{"compound": "K3LaF6", "space_group": "P-3m1", "method": "r²SCAN", "volumetric mass density [g/cm^3]": 3.33, "E_hull (compound itself excluded from the hull) [meV/atom]": 71, "energy of cohesion [eV per atom]": 4.69}